{"compound": "a Ge vacancy near the interface of SiO2 on Si0.5Ge0.5(001) strained to Si", "system": "9.0 Å into the Si0.5Ge0.5 from interface 2, at a site bonded to 2 Ge + 2 Si", "method": "hybrid DFT (HSE06)", "remark": "one site in one model; a nearby site is lower; a lower state of another sort isn't counted; not converged with the cell's size; this method missed its lab check", "ε(0/-1) − E_VBM, Si0.5Ge0.5 [eV]": 0.19, "thermodynamic transition level (0/-1), energy below the conduction band edge of Si0.5Ge0.5 [eV]": 0.55, "(0/-1) charge transition level above the a-SiO2 VBM [eV]": 4.89, "trap depth below the conduction band of amorphous SiO2, 0/-1 transition [eV]": 2.58, "ε(-1/-2) − E_VBM, Si0.5Ge0.5 [eV]": 0.41, "thermodynamic transition level (-1/-2), energy below the conduction band edge of Si0.5Ge0.5 [eV]": 0.33}